r2SCAN+rVV10 predicts that SnPd (P213) has a density of states N(E) averaged over approximately EF ± 0.2 eV of 0.270 states/eV per atom. r²SCAN predicts that zirconium(IV) selenide (ZrSe2) (R-3m) (constrained to the ZrS2 lattice) has a density of states N(E) averaged over approximately EF ± 0.2 eV of 0.053 states/eV per atom. PBEsol predicts that Zr2Hf2CN3 (P4/mmm) has a density of states N(E) averaged over approximately EF ± 0.2 eV of 0.274 states/eV per atom, a GH of 175.3 GPa, a Young's modulus (Voigt–Reuss–Hill average) of 432.2 GPa, an elastic stiffness c11 of 588.9 GPa, an elastic stiffness c12 of 110.6 GPa and an elastic stiffness c13 of 108.3 GPa. HSE06 gives HfZrTa2Ge2 (I4mm) (-1% uniaxial strain along [110]) a density of states N(E) averaged over approximately EF ± 0.2 eV of 0.326 states/eV per atom, an E_strained − E_unstrained of 2.001 meV per atom and a uniaxial tensile stress (negative in compression) of -3.490 GPa.